Simulation summary

We ran vdW-DF2 on Al(111) with adsorbed W(CO)₆ and no other surface species or termination layer (coverage 0.91 per nm², reacted: split into WC6O5 (on Al) and O (on Al), 1 C-O bond opened) (remark: the same calculation in r2SCAN+rVV10 missed its lab check; other products may be lower) and found that its adsorption energy of the reacted state relative to the gas-phase molecule (negative if exothermic) is -3.02 eV.